DFT results

crystal & symmetry & case & functional & remark & result \\
\hline
Ta$_2$Nb$_4$C$_3$ & C2/m & C2/m order with 50% unlike pairs & DFT (PBE) & - & electronic DOS in a window of about ±0.2 eV centered on the Fermi energy 0.357 states/eV per atom \\
GaAlN2 & R-3m & on the lattice of ScAlN2 & DFT (PBEsol) & without LO-TO splitting & maximum zone-center phonon frequency (no LO-TO splitting) 600 1/cm \\
L12 ScGa$_3$ & Pm-3m & - & r2SCAN meta-GGA & doubtful & lowest zone-center optical phonon frequency (negative if imaginary) 110.2 1/cm \\
Cd2STe & P4/mmm & - & PET-MAD-S 1.6 (machine-learned potential) & - & V/N 24.4 Å³/atom \\